Calculated properties

Compound & System & Functional & Remark & Result \\
\hline
CH adsorbed on Al-terminated Al3Ti(110) precovered with 10.7 N per nm² & 1.4 nm² cell & rev-vdW-DF2 & this method missed its lab check on clean surfaces; the surface itself rearranges; the layer rearranges into a higher form than its reference, and a lower one may exist & formation energy with CH₄(g) and H₂(g) as reference states 0.94 eV; coverage-induced change in adsorption energy from the clean surface (positive if weaker) -0.26 eV \\
amorphous gallium-zinc oxide (1:5 Ga:Zn) & Zn atom (bonded to 4 O; 2.53 Å from the defect) at an O vacancy (charge +2; the missing O was bonded to 4 Zn; nearest metals Zn at 1.6 Å, Zn at 1.9 Å, Zn at 2.2 Å, Zn at 2.5 Å and Zn at 3.1 Å) & DFT (r2SCAN) & such values missed their lab check; a learned potential made the glass; includes a lasting rearrangement of the glass & ⁶⁷Zn quadrupolar coupling constant C_Q 21.8 MHz; ηQ 0.35 \\